Simulation summary

- Zr2OS3 (C2/m): DFT (r2SCAN) m*$_{DOS}$ (electrons) 3.2 m_0, effective density of states in the conduction band at 300 K 1.4e+20 per cm³, E$_{CB2}$ − E$_{CB1}$ 0.11 eV, effective mass of a hole (m*$_h$) 0.70 m_0, valence-band density-of-states effective mass 0.89 m_0, effective density of states at the valence band edge at 300 K 2.1e+19 per cm³